| Formula | Space group | Method | Volume [Å³/atom] |
|---|---|---|---|
| Ag2CdSiSeS3 | Cm | r2SCAN meta-GGA | 23.0 |